Calculated properties

Crystal & Symmetry & Case & Theory & Remark & Hole mass (harmonic mean over directions) [m_e] \\
\hline
C₃₁H₁₉N₃ & Cc & at 4.5 GPa & SCC-DFTB+LJ (tight binding) & doubtful & 7.082 \\